WTi3C4 (space group Pmm2) by r²SCAN -> electronic density of states near the Fermi level (within about 0.2 eV) 0.701 states/eV per atom
TaB3 (space group C2/m) by BEEF-vdW -> electronic density of states near the Fermi level (within about 0.2 eV) 0.169 states/eV per atom
In3Al2P4Sb (space group R3m), (0001) in-plane biaxial strain of +3% by PBEsol -> electronic density of states near the Fermi level (within about 0.2 eV) 0.034 states/eV per atom, total energy per atom referenced to zero strain 17.02 meV per atom, avg. in-plane stress (+ = tension) 3.572 GPa
Zr2TiNb6 (space group Fmmm), under 6 GPa by PBEsol -> electronic density of states near the Fermi level (within about 0.2 eV) 1.564 states/eV per atom
Ti2SeS (space group Imma), in the Zr2SeS lattice by AM05 (remark: doubtful) -> electronic density of states near the Fermi level (within about 0.2 eV) 1.022 states/eV per atom
BaRuAs (space group P4/nmm), in the BaRuP lattice by LDA -> electronic density of states near the Fermi level (within about 0.2 eV) 0.713 states/eV per atom
Mg4IrPdGe2 (space group P-6m2) by r²SCAN -> electronic density of states near the Fermi level (within about 0.2 eV) 0.161 states/eV per atom
Zr2Co2Ag (space group Immm), (001) in-plane biaxial strain of -1.5% by HSE06 (remark: doubtful: it relaxed to a cell whose proportions differ from the given one's by over 8%) -> electronic density of states near the Fermi level (within about 0.2 eV) 0.528 states/eV per atom, spin polarization near the Fermi level -3.20 %, maximum local spin moment 1.697 μ_B, total energy per atom referenced to zero strain 4.231 meV per atom, avg. in-plane stress (+ = tension) -2.635 GPa
Hf2Ta3Pt (space group R-3m), in the Hf2V3Pt lattice by mBEEF -> electronic density of states near the Fermi level (within about 0.2 eV) 0.561 states/eV per atom
CaPdP (space group P63/mmc) by rev-vdW-DF2 -> electronic density of states near the Fermi level (within about 0.2 eV) 0.644 states/eV per atom
CdGa3 (space group P4/mmm) by HSE06 -> electronic density of states near the Fermi level (within about 0.2 eV) 0.313 states/eV per atom, ⟨vF⟩ 15.68 10⁵ m/s
V3PtN (space group Pm-3m) by PBEsol -> electronic density of states near the Fermi level (within about 0.2 eV) 0.897 states/eV per atom, VRH shear modulus G 137.4 GPa, VRH-averaged elastic modulus E 353.0 GPa, stiffness matrix element C11 483.5 GPa, stiffness matrix element C12 167.8 GPa, stiffness matrix element C44 125.3 GPa
Hf3ZrC4 (space group P-6m2) by HSE06 -> electronic density of states near the Fermi level (within about 0.2 eV) 0.148 states/eV per atom
TiAgAu (space group I4mm), in the TiPtAu lattice by rev-vdW-DF2 -> electronic density of states near the Fermi level (within about 0.2 eV) 0.605 states/eV per atom, ⟨vF⟩ 2.224 10⁵ m/s, spin polarization near the Fermi level 24.86 %, maximum local spin moment 0.304 μ_B
FeB2 (space group P63/mmc) by rVV10 -> electronic density of states near the Fermi level (within about 0.2 eV) 0.526 states/eV per atom
Nb4CuAl (space group I422) by SCAN -> electronic density of states near the Fermi level (within about 0.2 eV) 0.835 states/eV per atom
NbPd2 (space group Immm) by LDA -> electronic density of states near the Fermi level (within about 0.2 eV) 0.627 states/eV per atom, ⟨vF⟩ 5.397 10⁵ m/s
TiAlSb (space group P4/nmm), in the TiGaSb lattice by LDA -> electronic density of states near the Fermi level (within about 0.2 eV) 0.785 states/eV per atom
Cd2PtAg (space group Pmmm), in the Mg2PtAg lattice by optB88-vdW -> electronic density of states near the Fermi level (within about 0.2 eV) 0.315 states/eV per atom, ⟨vF⟩ 9.556 10⁵ m/s
NbMoPd (space group P4/nmm), (001) in-plane biaxial strain of +2% by r²SCAN -> electronic density of states near the Fermi level (within about 0.2 eV) 0.666 states/eV per atom, total energy per atom referenced to zero strain 13.45 meV per atom, avg. in-plane stress (+ = tension) 6.713 GPa
Y4Te3 (space group R-3m) by r²SCAN -> electronic density of states near the Fermi level (within about 0.2 eV) 0.605 states/eV per atom, VRH shear modulus G 29.75 GPa, VRH-averaged elastic modulus E 76.19 GPa, stiffness matrix element C11 96.42 GPa, stiffness matrix element C12 25.84 GPa, stiffness matrix element C13 47.22 GPa
NbMoSi (space group Fmmm) by r²SCAN -> electronic density of states near the Fermi level (within about 0.2 eV) 0.796 states/eV per atom, free-carrier plasma energy averaged over all directions 4.134 eV, direction-averaged ρλ 11.16 10⁻¹⁶ Ω m²
TiMoCu6 (space group P4/mmm) by BLYP -> electronic density of states near the Fermi level (within about 0.2 eV) 0.560 states/eV per atom
Al2RuGa3 (space group R-3m) by LDA -> electronic density of states near the Fermi level (within about 0.2 eV) 0.485 states/eV per atom